Calculated properties

neodymium-doped ZrO₂ in the polar Pca2_1 phase, Nd on 6.25% of cation sites with compensating V_O on 1.56% of O sites, (111) film at +2% biaxial strain, one quasi-random Zr30Nd2O63 cell by r²SCAN+rVV10 => effective coordination number of Nd 6.6, mean bond length of Nd 2.368 Å, effective coordination number of Zr 6.5, mean bond length of Zr 2.150 Å, effective coordination number of O 3.3, mean bond length of O 2.157 Å